Calculated properties

We ran PBEsol0 on In$_2$LaO$_6$Sc [R-3] (uniaxially strained by -0.8% along [11-20]) and found that its theoretical band gap is 5.04 eV.